Simulation summary

r2SCAN meta-GGA predicts that boundary diffusion of Al along the Σ13 (431)[-111] symmetric tilt GB in body-centered cubic Mo (remark: this method missed its lab check) has a migration barrier of the pair of substitutional Al and a vacancy on Mo sites (along [-111]) of 1.01 eV, a migration barrier of the pair of substitutional Al and a vacancy on Mo sites (along [2-57]) of 1.32 eV, a migration barrier of the Al interstitial or interstitialcy (along [-111]) of 0.90 eV and a migration barrier of the Al interstitial or interstitialcy (along [2-57]) of 1.65 eV.